{"formula": "LiTiRuGa", "sg": "F4̄3m", "xc": "r2SCAN", "remark": "the magnetic order is undecided", "magnetic moment per atom [μB/atom]": 0.14}
{"formula": "TlFe₂OF₅", "sg": "Immm", "xc": "r2SCAN+U", "magnetic moment per atom [μB/atom]": 0.00}
{"formula": "Mn₅PtSn₂", "sg": "P4/mmm", "xc": "r2SCAN", "magnetic moment per atom [μB/atom]": 0.00}
{"formula": "NiTcO₃", "sg": "R3̄", "xc": "r2SCAN+U", "magnetic moment per atom [μB/atom]": 0.40}
{"formula": "Tm₄AuN₃", "sg": "Cmcm", "xc": "r2SCAN", "remark": "4f moments left out; the magnetic order is undecided", "magnetic moment per atom [μB/atom]": 0.04}
{"formula": "SmZnThN3", "sg": "R3m", "xc": "r2SCAN", "remark": "4f moments left out", "magnetic moment per atom [μB/atom]": 0.00}
{"formula": "Ta₃Cl₇", "sg": "Cmce", "xc": "r2SCAN", "magnetic moment per atom [μB/atom]": 0.00}
{"formula": "RbAuI2", "sg": "P2/m", "xc": "HSE06", "magnetic moment per atom [μB/atom]": 0.00}
{"formula": "TbAuZn", "sg": "Pnma", "xc": "PBE", "remark": "4f moments left out", "magnetic moment per atom [μB/atom]": 0.00}
{"formula": "Na₃OsO₄(OH)₂", "sg": "P2₁/m", "xc": "r2SCAN", "magnetic moment per atom [μB/atom]": 0.00}
{"formula": "Gadox (gadolinium oxysulphide)", "xc": "r2SCAN+rVV10", "magnetic moment per atom [μB/atom]": 0.00}
{"formula": "Ti₆Nb₇Mo₃Cu₂", "sg": "P4mm", "xc": "r2SCAN", "magnetic moment per atom [μB/atom]": 0.00}
{"formula": "LiCu3Si", "sg": "Cmcm", "xc": "r2SCAN", "magnetic moment per atom [μB/atom]": 0.00}
{"formula": "TlBiO2", "sg": "P4mm", "xc": "rev-vdW-DF2", "magnetic moment per atom [μB/atom]": 0.00}
{"formula": "FeCr2O6", "sg": "P42/mnm", "xc": "r2SCAN+U", "magnetic moment per atom [μB/atom]": 0.22}
{"formula": "Ba(N3)2", "sg": "P21/m", "xc": "r2SCAN", "magnetic moment per atom [μB/atom]": 0.00}
{"formula": "CaRu₂P₂", "sg": "I4/mmm", "xc": "PBEsol", "magnetic moment per atom [μB/atom]": 0.00}
{"formula": "BaInGeH", "sg": "P3m1", "xc": "HSE06", "magnetic moment per atom [μB/atom]": 0.00}
{"formula": "CsW2ReSe3", "sg": "P21/m", "xc": "PBE", "magnetic moment per atom [μB/atom]": 0.00}
{"formula": "Sr₂BC₂N₂(CN)", "sg": "Cm", "xc": "r2SCAN+rVV10", "magnetic moment per atom [μB/atom]": 0.00}
{"formula": "RbLaV₂O₆", "sg": "P4/mmm", "xc": "r2SCAN+U", "magnetic moment per atom [μB/atom]": 0.00}
{"formula": "LaTl₂", "sg": "Cmmm", "xc": "r2SCAN", "magnetic moment per atom [μB/atom]": 0.00}
{"formula": "Ta₄VB₄", "sg": "Immm", "xc": "PBE", "magnetic moment per atom [μB/atom]": 0.00}
{"formula": "Pd₄BiSb₁₂", "sg": "P1", "xc": "r2SCAN", "magnetic moment per atom [μB/atom]": 0.00}